- SrRu₃Rh₃As₄ [P6̄m2]: PBE average volume per atom 16.0 Å3/atom